Computed values

compound	space group	case	theory	mean density of states in a window of roughly ±0.4 eV centred on E_F [states/eV per atom]
Ru5Pt	Pmmn	-	WC	0.954
PbSi5C3Ge3	No. 156	ε_[1-100] = +2.25%, uniaxial	r²SCAN	0.086